According to RPBE ΔSCF on r²SCAN+rVV10 geometries, a C atom (bonded to 2 O and C) of intact adsorbed acetic acid on clean Pt(111) surface (coverage 0.94 per nm²) has a C 1s core-level binding energy (CLBE, Fermi-level reference, aligned to one measured peak) of 287.53 eV. According to r²SCAN ΔSCF on r²SCAN+rVV10 geometries, a C atom (bonded to 2 H, N and C; one of 4 alike) of intact adsorbed Hf(NEtMe)4 on hydroxylated m-ZrO2(-111) at a bridging OH coverage of 4.5 nm⁻² (coverage 0.75 per nm²) (remark: its lab check passed, but had no case like this; at best metastable, as a reacted form is lower; a bond of the surface opens) has a C 1s BE (vs. E_vac of the adsorbate-free surface, one-point calibration to experiment) of 289.65 eV. According to HSE06 ΔSCF on r²SCAN+rVV10 geometries, a C atom (in C4H12O4Ti; bonded to 3 H and O; one of 4 alike) of reacted Ti(OMe)4 (turned into C4H12ClO4Ti (with Cl from the slab, on Si)) on Cl-terminated Si(100)-(2×1) (one Cl per dimer atom) (coverage 0.85 per nm²) (remark: its lab check passed, but had no case like this; other products may be lower) has a C 1s BE (vs. E_vac of the adsorbate-free surface, one-point calibration to experiment) of 291.87 eV. According to r²SCAN ΔSCF on r²SCAN+rVV10 geometries, a C atom (bonded to H, 2 C and Ru; one of 5 alike) of intact adsorbed RuCp2 on clean Mo(110) surface (coverage 0.89 per nm²) (remark: its lab check passed, but had no case like this; partly dissociated, with a bond stretched by over 18%) has a C 1s core-level binding energy (CLBE, Fermi-level reference, aligned to one measured peak) of 284.69 eV. According to HSE06 ΔSCF on r²SCAN+rVV10 geometries, a C atom (in C4H10AlO; bonded to 3 H and Al) of reacted AlMe2(OiPr) (split into C4H10AlO (on Ga and N) and CH3 (on Ga)) on bare GaN(10-10) (coverage 1.01 per nm²) (remark: its lab check passed, but had no case like this; other products may be lower) has a C 1s BE (vs. E_vac of the adsorbate-free surface, one-point calibration to experiment) of 288.77 eV. According to HSE06 ΔSCF on r²SCAN+rVV10 geometries, a C atom (in C2H5; bonded to 2 H and C, and to Si of the surface; one of 3 alike) of reacted AlEt3 (split into Al (on N) and 3 × C2H5 (on Si)) on bare (0001) face of beta-Si3N4 (coverage 0.67 per nm²) (remark: its lab check passed, but had no case like this; the surface is metastable, as it has a lower form; other products may be lower) has a C 1s BE (vs. E_vac of the adsorbate-free surface, one-point calibration to experiment) of 289.71 eV. According to RPBE ΔSCF on r²SCAN+rVV10 geometries, a C atom (bonded to H and 2 C, and to Rh of the surface; one of 4 alike) of intact adsorbed HfCp(NMe2)3 on bare Rh(111) (coverage 1.01 per nm²) (remark: its lab check passed, but had no case like this; partly dissociated, with a bond stretched by over 18%) has a C 1s core-level binding energy (CLBE, Fermi-level reference, aligned to one measured peak) of 284.09 eV. At the r²SCAN ΔSCF on r²SCAN+rVV10 geometries level, a C atom (in CHCuO2; bonded to H, 2 O and Cu) of the adsorbed product of the step O-Cu(hfac)* + HCOOH → O-Cu(O2CH)* + Hhfac (earlier: Cu(hfac)2 binds at O-H and loses hfac as Hhfac) on low-cristobalite SiO2 (101) facet terminated by single silanols at 4.9/nm² (coverage 0.61 per nm²) (remark: its lab check passed, but had no case like this; the product may have lower forms; less sure, as electrons probably drifted into a level that the hole pulls down) shows a C 1s BE (vs. E_vac of the adsorbate-free surface, one-point calibration to experiment) of 294.51 eV. At the r²SCAN ΔSCF on r²SCAN+rVV10 geometries level, a C atom (bonded to 3 H and C; C-C 1.49 Å) of intact adsorbed acetylacetone (enol) on hydroxylated monoclinic (-111) HfO2 with surface densities of 2.3 × 10¹⁴ cm⁻² terminal OH, 2.3 × 10¹⁴ cm⁻² bridging OH and 2.3 × 10¹⁴ cm⁻² H2O (coverage 0.76 per nm²) (remark: its lab check passed, but had no case like this; at best metastable, as a reacted form is lower) shows a C 1s BE (vs. E_vac of the adsorbate-free surface, one-point calibration to experiment) of 290.38 eV. At the r²SCAN ΔSCF on r²SCAN+rVV10 geometries level, a C atom (bonded to 2 H, C and Si) of intact adsorbed Si(nPr)(OMe)3 on Ru(0001), with a quarter layer of O in hcp hollows (2×2) (coverage 0.57 per nm²) (remark: its lab check passed, but had no case like this) shows a C 1s core-level binding energy (CLBE, Fermi-level reference, aligned to one measured peak) of 284.45 eV. According to HSE06 ΔSCF on r²SCAN+rVV10 geometries, a C atom (in C12H29N3Ta; bonded to 2 H, N and C; one of 4 alike) of the adsorbed product of the step O-H* + Ta(NtBu)(NEt2)3 → O-Ta(NtBu)(NEt2)2* + HNEt2 on a-InGaZnO4 functionalized with OH at 6.9 groups/nm² (coverage 0.86 per nm²) (remark: its lab check passed, but had no case like this; one small patch, and a learned potential made the glass; the surface is metastable, as it has a lower form; the product may have lower forms) has a C 1s BE (vs. E_vac of the adsorbate-free surface, one-point calibration to experiment) of 290.33 eV. At the HSE06 ΔSCF on r²SCAN+rVV10 geometries level, a C atom (in C2H5Zn; bonded to 2 H, C and Zn) of the adsorbed product of the step N-H* + ZnEt2 → N-ZnEt* + C2H6 on (NH2 + H)/AlN(10-10) (one Al-NH2 bond per top Al, one N-H bond per top N) (coverage 1.08 per nm²) (remark: its lab check passed, but had no case like this; the product may have lower forms) shows a C 1s BE (vs. E_vac of the adsorbate-free surface, one-point calibration to experiment) of 288.02 eV.